According to PET-OMAD-S (machine-learned potential), MgSc2HfO6 (space group R-3) has an isotropic shear modulus μ (Hill approximation) of 74.72 GPa, a Young's modulus E in the Hill approximation of 186.3 GPa, a second-order elastic constant C11 of 341.4 GPa, a second-order elastic constant C12 of 121.1 GPa, a second-order elastic constant C13 of 44.43 GPa and a second-order elastic constant C33 of 138.9 GPa. At the rVV10 level, HfVBr6 (space group P-31m) shows an isotropic shear modulus μ (Hill approximation) of 8.18 GPa, a Young's modulus E in the Hill approximation of 21.09 GPa, a second-order elastic constant C11 of 27.39 GPa, a second-order elastic constant C12 of 7.84 GPa, a second-order elastic constant C13 of 5.98 GPa and a second-order elastic constant C33 of 64.05 GPa. According to MACE-MPA-0 (machine-learned potential), orthorhombic perovskite magnesium metagermanate has an isotropic shear modulus μ (Hill approximation) of 112.3 GPa, a Young's modulus E in the Hill approximation of 281.1 GPa, a Poisson's ratio (Hill) of 0.252, a vL (polycrystal) of 8.185 km/s, a polycrystalline transverse sound velocity of 4.712 km/s and a θD from the mean sound velocity of 735.0 K. Experiment gives MgGeO3 (ilmenite structure, R-3) a longitudinal speed of sound of 7.97 km/s (polycrystal) and a transverse speed of sound of 4.21 km/s (polycrystal). According to PET-OMat-S (machine-learned potential), Cd3Zn2Te5 (space group I-4m2) has an isotropic shear modulus μ (Hill approximation) of 15.89 GPa, a Young's modulus E in the Hill approximation of 41.71 GPa, a second-order elastic constant C11 of 61.38 GPa, a second-order elastic constant C12 of 18.11 GPa, a second-order elastic constant C13 of 31.00 GPa and a second-order elastic constant C33 of 51.00 GPa. At the PET-OMAD-S (machine-learned potential) level, In3As2Sb (space group Cmc21) shows an isotropic shear modulus μ (Hill approximation) of 21.19 GPa, a Young's modulus E in the Hill approximation of 55.45 GPa, a Poisson's ratio (Hill) of 0.308, an empirically predicted hardness HV of 3.200 GPa, a vL (polycrystal) of 3.685 km/s and a polycrystalline transverse sound velocity of 1.940 km/s. At the SevenNet-0 (machine-learned potential) level, Hf4ZnGaO2 (space group P-6m2) shows an isotropic shear modulus μ (Hill approximation) of 69.06 GPa, a Young's modulus E in the Hill approximation of 181.3 GPa, a second-order elastic constant C11 of 224.1 GPa, a second-order elastic constant C12 of 100.8 GPa, a second-order elastic constant C13 of 138.3 GPa and a second-order elastic constant C33 of 272.1 GPa. According to PET-MAD-S 1.6 (machine-learned potential), K3Ca2F7 (space group I4/mmm) has an isotropic shear modulus μ (Hill approximation) of 25.02 GPa, a Young's modulus E in the Hill approximation of 63.70 GPa, a second-order elastic constant C11 of 112.4 GPa, a second-order elastic constant C12 of 12.75 GPa, a second-order elastic constant C13 of 17.41 GPa and a second-order elastic constant C33 of 101.5 GPa. According to PET-OMat-S (machine-learned potential), EuMg2Ag (space group Cmcm) has an isotropic shear modulus μ (Hill approximation) of 17.21 GPa, a Young's modulus E in the Hill approximation of 44.29 GPa, a highest phonon frequency at q = 0 for the cell used in the calculation of 220.6 1/cm, a Poisson's ratio (Hill) of 0.286, a vL (polycrystal) of 3.401 km/s and a polycrystalline transverse sound velocity of 1.860 km/s.